Computed values

## fluorinated monoclinic HfO2(001), with 7.6 bridging F per nm², N atom (bonded to 2 C and Si, and to Hf of the surface) of intact adsorbed SiMe3(NMe2), coverage 0.95 per nm²
r²SCAN ΔSCF on r²SCAN+rVV10 geometries results
remark: not checked against measurements; one of several forms of this termination; the surface is metastable, as it has a lower form
shift in nitrogen 1s binding energy from its value for N bonded to 2 C and one Si in N,N-dimethyltrimethylsilylamine vapour: 0.90 eV
initial-state term of the nitrogen 1s core-level shift (CLS), taking nitrogen bonded to 2 C and Si in an isolated (CH₃)₃SiN(CH₃)₂ molecule as zero: 2.31 eV
final-state contribution to the N 1s core-level shift relative to N bonded to 2 C and Si in gas-phase SiMe3(NMe2): -1.41 eV

## pristine copper (111) substrate, N atom (in C2H6N; bonded to 2 C, and to 2 Cu of the surface; one of 2 alike) of the adsorbed product of the step Ti(NMe2)3* → Ti(NMe2)2* + NMe2* (earlier: Ti(NMe2)4 dissociates at its bond to NMe2), coverage 1.14 per nm²
PBEsol ΔSCF on r²SCAN+rVV10 geometries results
remark: not checked against measurements; the product may have lower forms
N 1s binding energy shift with respect to N bound to 2 C and one Ti in gas-phase TDMAT (work function of the adsorbate-free surface added): -0.11 eV

## (11̄02) face of alpha-phase Al₂O₃, hydroxylated to 4.1 terminally bound and 4.1 bridge-bonded OH per nm², N atom (bonded to 2 C, and to Al of the surface) of intact adsorbed pyridine, coverage 0.82 per nm²
PBEsol ΔSCF on r²SCAN+rVV10 geometries results
remark: not checked against measurements
core-level N 1s binding-energy shift relative to N bonded to 2 C in gaseous pyridine: -0.01 eV

## hydroxylated wurtzite ZnO(0001), with 5.6 bridging OH per nm², N atom (in H8NSi3; bonded to 3 Si, and to Zn of the surface) of reacted trisilylamine (split into H8NSi3 (on O and Zn) and H (on Zn)), coverage 0.92 per nm²
HSE06 ΔSCF on r²SCAN+rVV10 geometries results
remark: not checked against measurements; the slab has an unscreened polarization field; other products may be lower
N 1s XPS peak shift in binding energy, referenced to N with 3 bonded Si neighbours in SiH₃(NSi₂H₆) vapour: -2.66 eV

## clean (110)-oriented InP surface, N atom (in C2H6N; bonded to 2 C, and to P of the surface) of reacted Sn(NMe2)4 (split into C6H18N3Sn (on In) and C2H6N (on P)), coverage 0.68 per nm²
PBEsol ΔSCF on r²SCAN+rVV10 geometries results
remark: not checked against measurements; other products may be lower
nitrogen 1s binding energy minus that of nitrogen bonded to 2 carbon atoms and one tin atom in gaseous Sn(NMe2)4: 0.31 eV

## clean, distorted cubic TaN(100) surface, N atom (in C6H18N3Sn; bonded to 2 C and Sn) of reacted Sn(NMe2)4 (split into C6H18N3Sn (on Ta) and C2H6N (on Ta)), coverage 0.65 per nm²
RPBE ΔSCF on r²SCAN+rVV10 geometries results
remark: not checked against measurements; the thin slab distorts; the surface is metastable, as it has a lower form; the slab is probably too thin, so it may be 0.4 eV off; other products may be lower; the hole is probably overscreened in this small cell
work-function-corrected N 1s binding energy shift (adsorbate-free surface Φ added) from N bonded to 2 C and Sn in tetrakis(dimethylamido)tin(IV) vapour: -1.35 eV

## 2H-MoS2 (space group P63/mmc), Cl on S's site next to N on S's site, 2H polytype, at the measured lattice, charge 0, atom: N with 3 Mo at 1.99 to 2.00 Å, part of the defect
HSE06 ΔSCF on r²SCAN geometries results
remark: such values missed their lab check
N 1s core-level shift with respect to N_S in the -1 charge state: 0.64 eV

## bare Rh(111), N atom (bonded to 2 C and Ta, and to Rh of the surface; one of 3 alike) of intact adsorbed Ta(NMe2)5, coverage 1.01 per nm²
PBEsol ΔSCF on r²SCAN+rVV10 geometries results
remark: not checked against measurements; at best metastable, as a reacted form is lower
core-level N 1s binding-energy shift (relative to N bonded to 2 C and Ta in gaseous Ta(NMe2)5, a mean over 5 such atoms, after adding the adsorbate-free surface's work function): 0.77 eV

## hydroxylated rutile SnO2(110), with 4.7 terminal OH and 4.7 bridging OH per nm², N atom (in C4H12N2Sn; bonded to 2 C and Sn) of the adsorbed product of the step O-H* + O-Sn(NMe2)3* → (O)2Sn(NMe2)2* + HNMe2 (earlier: Sn(NMe2)4 binds at O-H and loses NMe2 as HNMe2), coverage 0.78 per nm²
PBEsol ΔSCF on r²SCAN+rVV10 geometries results
remark: not checked against measurements; the product may have lower forms
nitrogen 1s binding energy minus that of nitrogen bonded to 2 carbon atoms and one tin atom in gaseous Sn(NMe2)4: 0.21 eV

## Al₀.₂₅Ga₀.₇₅N capped with SiO₂ on its polar surfaces, N atom (bonded to 2 Al at 1.80 Å and 1 Ga at 1.85 Å; 0.0 Å from the defect's centre; 1.1 Å into the Al0.25Ga0.75N from the interface at the N face (000-1) of Al0.25Ga0.75N) at an N dangling bond (backed by two Al and one Ga) (charge -1; 1.1 Å into the Al0.25Ga0.75N from the interface at the N face (000-1) of Al0.25Ga0.75N) in a stack
PBEsol ΔSCF on HSE06 geometries results
remark: atoms' shifts narrowly missed their lab check; one small model of the interface
N 1s chemical shift relative to the same atom in the absence of the defect: -2.62 eV
ΔE_B^initial(N 1s) vs. the same atom without the defect: -2.12 eV
N 1s chemical shift due to final-state effects, relative to the same atom in the defect-free system: -0.50 eV

## monoclinic HfO₂(010) slab contacted on both sides by TiN(001), with a surplus of 3.7 O atoms nm⁻², N atom (bonded to 5 Ti at 2.05 to 2.10 Å; 2.2 Å from the defect's centre; 4.2 Å into the electrode from the electrode's outer plane) at a Ti vacancy (4.2 Å into the electrode from the electrode's outer plane) in a stack
r²SCAN ΔSCF results
remark: atoms' shifts narrowly missed their lab check; one small model of the interface
N 1s chemical shift relative to the same atom in the absence of the defect: -0.60 eV

## hydroxylated anatase TiO₂(001) slab with 4.7 terminally bound OH per nm² of surface, N atom (in C7H11NTi; bonded to 2 C and Ti) of the adsorbed product of the step O-H* + O-Ti(C5H5)(NMe2)2* → (O)2Ti(C5H5)(NMe2)* + HNMe2 (earlier: TiCp(NMe2)3 binds at O-H and loses NMe2 as HNMe2), coverage 0.78 per nm²
PBEsol ΔSCF on r²SCAN+rVV10 geometries results
remark: not checked against measurements; the real surface's full reconstruction is left out; the product may have lower forms
core-level N 1s binding-energy shift (relative to N bonded to 2 C and Ti in gaseous TiCp(NMe2)3): 0.11 eV